| Formula | Space group | System | Functional | Remark | Total energy with respect to the Pmm2-ordered phase [meV atom⁻¹] |
|---|---|---|---|---|---|
| tetragonal ScBa2TaO6 | P4/mmm, no. 123 | P4/mmm-type order, 33% pairs of dissimilar atoms | r2SCAN+rVV10 | doubtful: it includes the strain energy of another functional's geometry | 0.202 |